Calculated properties

Q: What does r²SCAN+rVV10 give for TaF5 adsorbed on α-cristobalite SiO2(101) with 4.9 single silanols per nm² (coverage 0.61 per nm², intact)?
A: The distortion energy of the surface on adsorption is 0.26 eV, the distortion energy of the adsorbate, E_dist,ads is 0.45 eV, the interaction energy (E_int) of the distorted fragments, adsorbate and surface is -2.07 eV, the adsorption energy contribution from nonlocal vdW correlation is -0.22 eV, the ZPE change on adsorption is 0.02 eV and the highest normal-mode wavenumber of the adsorbate in the harmonic approximation is 746 cm^-1.